Calculated properties

crystal, case, method, remark, result
first transition state in the aqueous oxidation of the Si-C bond of Si(OH)2F-CH2SiH3 (a cluster model of SiC or SiCO) by H2O2 with F⁻, "3 further explicit waters, etchant at 1 mol/L, its parts already together, multistep oxidation; at this point: Si-O forms and H transfer", ωB97M-V/SMD//B3LYP-D4, -, Si-C Wiberg bond order (bond to the leaving group) 0.77; intrinsic atomic orbital charge on the central Si 1.85 e; intrinsic atomic orbital charge on the leaving C -1.13 e; Si-O Wiberg bond order (forming bond) 0.22
a single Mn adatom on Ru(0001) under 1.5% of biaxial tension, -, RPBE, not checked against measurements, hopping diffusion barrier in the easiest direction 0.174 eV